DFT results

SnO2 in C2/m, no. 12, temperature: 300 | DFT (r2SCAN) | lattice contribution to the thermal conductivity at 300 K (directional average, single isotope per element, r2SCAN + BTE): 27.45 W m⁻¹ K⁻¹ | fractional four-phonon contribution to the inverse lifetime of heat-carrying phonons at 300 K from Boltzmann transport theory at the r2SCAN level: 4.0 % | Λ50 at 300 K (phonon BTE, r2SCAN): 78.6 nm
Tm2CdO2Cl4 in P-3m1, no. 164, temperature: 300 | r2SCAN+D4 | lattice contribution to the thermal conductivity at 300 K (directional average, single isotope per element, r2SCAN + BTE): 7.18 W m⁻¹ K⁻¹ | fractional four-phonon contribution to the inverse lifetime of heat-carrying phonons at 300 K from Boltzmann transport theory at the r2SCAN level: 8.0 % | Λ50 at 300 K (phonon BTE, r2SCAN): 31.6 nm
Ca4LaBiTa2O12 in P21, temperature: 300 | DFT (r2SCAN) | lattice contribution to the thermal conductivity at 300 K (directional average, single isotope per element, r2SCAN + BTE): 1.76 W m⁻¹ K⁻¹ | fractional four-phonon contribution to the inverse lifetime of heat-carrying phonons at 300 K from Boltzmann transport theory at the r2SCAN level: 11.6 % | Λ50 at 300 K (phonon BTE, r2SCAN): 27.3 nm
PtSn3Se4S4 in P-3m1, no. 164, temperature: 300 | r2SCAN+rVV10 | lattice contribution to the thermal conductivity at 300 K (directional average, single isotope per element, r2SCAN + BTE): 13.03 W m⁻¹ K⁻¹ | fractional four-phonon contribution to the inverse lifetime of heat-carrying phonons at 300 K from Boltzmann transport theory at the r2SCAN level: 4.1 % | Λ50 at 300 K (phonon BTE, r2SCAN): 70.7 nm
MgBe25Te26 in P3, no. 143, temperature: 300 | DFT (r2SCAN) | lattice contribution to the thermal conductivity at 300 K (directional average, single isotope per element, r2SCAN + BTE): 36.43 W m⁻¹ K⁻¹ | fractional four-phonon contribution to the inverse lifetime of heat-carrying phonons at 300 K from Boltzmann transport theory at the r2SCAN level: 9.0 % | Λ50 at 300 K (phonon BTE, r2SCAN): 124.9 nm
BS in P6_3/mmc, no. 194, temperature: 300 | r2SCAN+rVV10 | lattice contribution to the thermal conductivity at 300 K (directional average, single isotope per element, r2SCAN + BTE): 180.79 W m⁻¹ K⁻¹ | fractional four-phonon contribution to the inverse lifetime of heat-carrying phonons at 300 K from Boltzmann transport theory at the r2SCAN level: 1.6 % | Λ50 at 300 K (phonon BTE, r2SCAN): 268.9 nm
Te9S in P3_121, no. 152, temperature: 300 | r2SCAN+rVV10 | lattice contribution to the thermal conductivity at 300 K (directional average, single isotope per element, r2SCAN + BTE): 1.07 W m⁻¹ K⁻¹ | fractional four-phonon contribution to the inverse lifetime of heat-carrying phonons at 300 K from Boltzmann transport theory at the r2SCAN level: 8.0 % | Λ50 at 300 K (phonon BTE, r2SCAN): 20.5 nm
Ag5Mn4Ga5CrTe15 in Cm, no. 8, temperature: 300 | DFT (r2SCAN) (remark: without scattering by spins) | lattice contribution to the thermal conductivity at 300 K (directional average, single isotope per element, r2SCAN + BTE): 1.17 W m⁻¹ K⁻¹ | lattice thermal conductivity κa at 300 K from r2SCAN BTE calculations: 1.27 W m⁻¹ K⁻¹ | b-axis κl at T = 300 K obtained by solving the BTE with the r²SCAN functional: 0.93 W m⁻¹ K⁻¹ | c-axis κ_lat at 300 K from first-principles Boltzmann transport (r²SCAN): 1.29 W m⁻¹ K⁻¹
Ga2Si2O7 in C2/c, no. 15, temperature: 300 | DFT (r2SCAN) | lattice contribution to the thermal conductivity at 300 K (directional average, single isotope per element, r2SCAN + BTE): 12.47 W m⁻¹ K⁻¹ | fractional four-phonon contribution to the inverse lifetime of heat-carrying phonons at 300 K from Boltzmann transport theory at the r2SCAN level: 9.7 % | Λ50 at 300 K (phonon BTE, r2SCAN): 106.1 nm
LuSbTe3 in R-3m, no. 166, temperature: 300 | r2SCAN+rVV10 | lattice contribution to the thermal conductivity at 300 K (directional average, single isotope per element, r2SCAN + BTE): 1.90 W m⁻¹ K⁻¹ | fractional four-phonon contribution to the inverse lifetime of heat-carrying phonons at 300 K from Boltzmann transport theory at the r2SCAN level: 8.1 % | Λ50 at 300 K (phonon BTE, r2SCAN): 29.4 nm